Calculated properties

Q: What does PET-MAD-S 1.6 (machine-learned potential) give for CaHgF4 in P4/nmm (2 + 2 superlattice)?
A: The B$_{0}$ is 93 GPa.

Q: What does DFT-LDA give for Pt$_{2}$AgSi in #12 (remark: doubtful: it includes the strain energy of another functional's geometry)?
A: The formation energy per atom is -0.3 eV/atom.

Q: What does MEAM (force field) give for Mn2Fe2Ni in I4mm (-0.5% uniaxial strain along [001]) (remark: without LO-TO splitting)?
A: The top zone-centre optical mode is 253 cm⁻¹.

Task: estimate the r²SCAN+rVV10 result for ZrTi3S8 in R-3m (at 3 GPa).
Answer: volume per atom 19 A^3/atom

Q: What does HSE06 hybrid DFT give for Cr$_{2}$Sr$_{3}$O$_{6}$ in #139?
A: The largest atomic spin magnetic moment is 2.471 μB.

Task: estimate the DFT (PBEsol) result for CuIr$_{2}$Ta in #139.
Answer: formation energy per atom -0.4 eV/atom

Task: estimate the HSEsol+SOC result for Ga$_{4}$In$_{2}$AuAgLa$_{2}$ in #5.
Answer: computed E$_{gap}$ 0.0 eV

Task: estimate the DFT (PBEsol) result for Pb$_{2}$CsF$_{5}$ in #139.
Answer: computed minimum direct band gap 3.586 eV

Task: estimate the r2SCAN meta-GGA result for YKF$_{4}$ in #123 (remark: doubtful).
Answer: direction-averaged hole mass m$_{h}$ (harmonic mean) 2.484 m₀

Q: What does PET-MAD-S 1.6 (machine-learned potential) give for Ag$_{2}$CuMg$_{3}$ in #123 (remark: without LO-TO splitting)?
A: The top zone-centre optical mode is 272 cm⁻¹.

Task: estimate the rev-vdW-DF2 result for ordered ZrS$_{0.5}$SeTe$_{0.5}$ in #8.
Answer: formation energy per atom -1.4 eV/atom

Q: What does BEEF-vdW give for AgPd in #187?
A: The in-plane ρλ product is 8.642 10⁻¹⁶ Ω m², the ρ$_{0λ}$ along c is 13.88 10⁻¹⁶ Ω m² and the E − E(CuPt-type) is 8.07 meV per atom.

Task: estimate the TASK result for Sr$_{2}$P$_{2}$O$_{2}$S$_{3}$ in #12.
Answer: direction-averaged hole mass m$_{h}$ (harmonic mean) 0.355 m₀

Q: What does r2SCAN meta-GGA give for VW in Fd-3m?
A: The volume per atom is 15 A^3/atom.

Q: What does vdW-DF-cx give for Mo$_{3}$NbTi in #160?
A: The volume per atom is 16 A^3/atom.

Q: What does r2SCAN meta-GGA give for FrCsPb2F6 in Fm-3m, #225 (biaxial ε_∥ = -2.4%, (111) plane)?
A: The strain energy is 4.125 meV per atom and the average in-plane stress (tensile positive) is -1.202 GPa.

Task: estimate the RPA@r²SCAN result for BiLi$_{2}$IO$_{6}$ in #225.
Answer: formation energy per atom -0.9 eV/atom

Task: estimate the PBE0+SOC result for Au2MgSiTe4 in I-4.
Answer: volume per atom 30 A^3/atom

Q: What does HSE06 hybrid DFT give for Cs2Rb2BeAsP in R3m?
A: The computed minimum direct band gap is 1.656 eV.

Q: What does DFT (PBEsol) give for MoTiSiGe3 in C2 (-2.25% biaxial strain in the (010) plane, other dimensions held) (remark: without LO-TO splitting)?
A: The top zone-centre optical mode is 394 cm⁻¹.

Task: estimate the DFT (PBEsol) result for NiCoTe$_{2}$O$_{2}$ in #99.
Answer: volume per atom 17 A^3/atom

Task: estimate the MS1 result for HfSb$_{2}$ in #129.
Answer: computed E$_{gap}$ 0.0 eV

Task: estimate the HSE06 hybrid DFT result for ScBa$_{2}$AsS$_{6}$ in #225.
Answer: computed E$_{gap}$ 0.0 eV

Task: estimate the DFT (PBEsol) result for Hg$_{3}$SeTe$_{2}$ in #186.
Answer: volume per atom 33 A^3/atom

Task: estimate the HSE06 hybrid DFT result for HfBaS$_{3}$ in #167.
Answer: volume per atom 25 A^3/atom

Task: estimate the r2SCAN meta-GGA result for PdV$_{5}$ in #65 (-2.25% uniaxial deformation along [001]).
Answer: volume per atom 13 A^3/atom

Q: What does HSE06 hybrid DFT give for BiRb$_{2}$CsF$_{6}$ in #146?
A: The computed E$_{gap}$ is 6.2 eV.

Q: What does r²SCAN+D3(BJ)-ATM give for Cu2BiAlOSe3 in P1?
A: The formation energy per atom is -0.7 eV/atom.

Task: estimate the HSE06 hybrid DFT result for Ga$_{2}$S$_{2}$Se in #109.
Answer: computed E$_{gap}$ 3.5 eV

Task: estimate the Stillinger-Weber (force field) result for ordered Cd$_{0.5}$Hg$_{0.25}$Zn$_{0.25}$Se in #115.
Answer: Hill shear modulus 26.76 GPa, modulus of elasticity (Hill average) 69.25 GPa, elastic stiffness constant C$_{11}$ 98.62 GPa, elastic stiffness constant C$_{12}$ 30.74 GPa, elastic stiffness constant C$_{13}$ 40.47 GPa and elastic stiffness constant C$_{33}$ 82.97 GPa

Task: estimate the r2SCAN meta-GGA result for InSrP in #156.
Answer: volume per atom 29 A^3/atom

Task: estimate the r2SCAN meta-GGA result for Pt$_{3}$Nb$_{2}$Ta in #123.
Answer: phonon resistivity ρ$_{ph}$ perpendicular to c at T = 300 K 10.62 μΩ cm, ρ$_{ph}$(300 K) along c 11.66 μΩ cm, electron-phonon interaction constant lambda 0.349 and 300 K electron mean free path 9.123 nm